First-principles data

monoclinic Nb$_{3}$WMo$_{6}$ (P2$_{1}$/m), (100) surface, 15.0 Å film by HSE03 -> vacuum work function 3.55 eV
tetragonal AgInSn$_{2}$ (P4/mmm), (110) surface, 11.7 Å film by PBEsol -> vacuum work function 4.18 eV
U2SbN2 (I4/mmm), (100) surface, 3.8 Å film by r²SCAN -> vacuum work function 4.15 eV
Sr2Rh, (111) film, about 8 Å thick, with La for the outermost Sr by PBEsol -> vacuum work function 2.69 eV
SrPt$_{2}$CuSi$_{2}$, (10$\bar{1}$0) slab, about 11 Å thick (on the ordered crystal's own axes) by SG4 -> vacuum work function 4.44 eV
hexagonal BaPt$_{2}$In (P6$_{3}$/mmc), (10$\bar{1}$0) surface, 4.0 Å film by PBEsol -> vacuum work function 2.59 eV
AgInSn (F-43m), (110) surface, 9.3 Å film by GAM (remark: doubtful) -> vacuum work function 4.02 eV
monoclinic Ca$_{2}$AgCu$_{2}$ (C2/c), (010) surface, 5.6 Å film by LDA -> vacuum work function 3.25 eV
hexagonal Zr$_{2}$PtPdGa$_{2}$ (P$\bar{6}$m2), (11$\bar{2}$0) surface, 4.5 Å film by HSE06 -> vacuum work function 4.36 eV
TaSn2S4Se2 (C2/m), sheet, 2 layers by mBEEF -> vacuum work function 5.67 eV
Al2BP2As (P3m1), (11-20) surface, 5.5 Å film by LDA -> vacuum work function 5.23 eV
rhombohedral Y$_{3}$C$_{2}$ (R$\bar{3}$m), (11$\bar{2}$0) surface, 3.6 Å film by AM05 -> vacuum work function 1.25 eV
CoPt3 (I4/mmm), (100) surface, 7.6 Å film by WC -> vacuum work function 5.21 eV
tetragonal Nb$_{4}$VGa$_{3}$ (I4/mcm), (100) surface, 10.1 Å film by HSE06 -> vacuum work function 4.16 eV
orthorhombic Ag$_{7}$Cu (Cmmm), (100) surface, 11.7 Å film by HSE06 -> vacuum work function 4.06 eV
orthorhombic ZrTiN (Pmn2$_{1}$), (100) surface, 6.3 Å film by LDA -> vacuum work function 2.72 eV
tetragonal CaCoPdGe$_{2}$ (I$\bar{4}$m2), (100) surface, 6.1 Å film by r²SCAN (remark: doubtful) -> vacuum work function 3.88 eV
monoclinic MgAg$_{8}$In$_{2}$ (C2/m), (100) surface, 7.2 Å film by PBEsol -> vacuum work function 4.25 eV
tetragonal Ni$_{7}$As$_{2}$Te (I4/mmm), (100) surface, 3.8 Å film by r²SCAN -> vacuum work function 4.40 eV
orthorhombic Co$_{4}$Pt$_{3}$Ni (Immm), (010) surface, 9.3 Å film by PBEsol -> vacuum work function 5.17 eV
orthorhombic ScNiP (Pnma), (001) surface, 14.0 Å film by TASK -> vacuum work function 2.04 eV
HfZr2CN2 (I4/mmm), (110) surface, 4.6 Å film by r²SCAN -> vacuum work function 2.48 eV
LaScAl2 (P4/mmm), (110) surface, 7.5 Å film by r²SCAN+SOC -> vacuum work function 3.37 eV
ScCoGe, (10-10) film, about 11 Å thick (on the ordered crystal's own axes) by LDA -> vacuum work function 3.51 eV